DFT results

Crystal & Symmetry & System & Method & Remark & Result \\
\hline
Ni6InSb & P-6m2 & neutral In-on-Ni antisite (site 1 of 2), 24-atom cell, from the pure elements & PBEsol & - & formation enthalpy 1.23 eV \\
TaNb3W2C3 & P3m1 & neutral vacant W site (site 2 of 2), 36-atom cell, from the pure elements & MACE-MPA-0 (machine-learned potential) & - & formation enthalpy 2.97 eV \\
TiSbP3 & Pm & - & PBEsol & - & calculated E_gap 0.00 eV \\
Mg8La & - & (110) film, about 14 Å thick ({100} on the underlying cubic axes) & r2SCAN & - & work function φ 3.44 eV \\
(100)-oriented BaMgGa3 surface & I-4m2 & 13.5 Å film & r2SCAN & - & work function φ 3.43 eV \\
Sr2MgSn & Fm-3m & - & PET-MAD-S 1.6 (machine-learned potential) & without LO-TO splitting & highest phonon wavenumber at q = 0 (without LO–TO splitting) 160 cm^-1 \\
Sc4AsTe3 & Cmmm & Si substituting for As, 1 in 4 & r2SCAN & - & unit-cell parameter a 8.265 Å; unit-cell parameter b 11.61 Å; c-axis length 4.058 Å; average distance from the dopant site to its 6 nearest neighbors 2.661 Å; relative change in mean atomic volume 0.078 % \\
SrCuW2O8 & P-1 & La substituting for Sr, 1 in 4 & PBEsol & doubtful: two programs disagree under PBEsol & net spin magnetic moment per cell 3 μB \\
(11-20)-oriented IrCo3 surface & P-6m2 & 5.2 Å film & PBEsol & - & electronic DOS in a window of about ±0.2 eV centered on the Fermi energy 1.357 states/eV per atom; spin polarization near the Fermi level -47.99 %; highest spin moment of any atom 1.891 μB \\
SrLaY2Co & P2/m & - & vdW-DF2 & - & electronic DOS in a window of about ±0.4 eV centered on the Fermi energy 1.248 states/eV per atom \\
aluminium diboride (AlB2) & P6/mmm & Sn substituting for Al, 1 in 8 & PBEsol & - & energy of substitution 3.37 eV \\
Ca2MgCu3Sn4 & C222 & Ni substituting for Cu (8-fold site), 1 in 9 & rMS-RPBEl & doubtful: it includes the strain energy of another functional's geometry & energy of substitution 0.05 eV \\
Ag4Al3 & Immm & neutral Ag vacancy (next to 7 Ag and 5 Al), 35-atom cell & PBEsol & - & electronic DOS in a window of about ±0.4 eV centered on the Fermi energy 0.289 states/eV per atom \\
silicon dioxide (SiO2) & I-42d & Au substituting for Si, 1 in 16 & LDA & doubtful: it includes the strain energy of another functional's geometry & energy of substitution 12.01 eV \\
(10-10)-oriented GdNiAl surface & P-62m & 5.9 Å film & PBEsol+SOC & - & surface energy γ 1.53 J/m2 \\
(001)-oriented La2NiAgZn surface & P21/m & 13.8 Å film & PBEsol & - & surface energy γ 0.81 J/m2 \\